Computed values

Crystal; Space group; Theory; E(lowest non-altermagnetic order) − E(lowest altermagnetic order) [meV per magnetic atom]
LaCo9Si4; I4/mcm, no. 140; r²SCAN; -35.5
spiroffite-type Co2Te3O8; -; r2SCAN+U; -4.9
K2Cu(CO3)2; Fdd2; r2SCAN+U; -2.8
NiC2O4; P21/c; r2SCAN+U; -10.0
CoPO4; Cc; r2SCAN+U+rVV10; -4.7
Co-struvite (NH4CoPO4·6H2O); -; r2SCAN+U+rVV10; 0.0
Mn3N; P6322; r²SCAN; -52.3
Cu(IO3)2; P21, no. 4; r2SCAN+U; -1.3